First-principles data

According to ωB97X-D3(BJ), the gas-phase ligand exchange PtH3F3 + AlH3 → PtH4F2 + AlH2F has an Al–H bond length (reacting bond, second reactant) of 1.59 angstrom, a Mayer bond index for the Al-H bond that reacts in the second reactant of 0.95 and a Hirshfeld charge on Al in the second reactant of 0.49 e.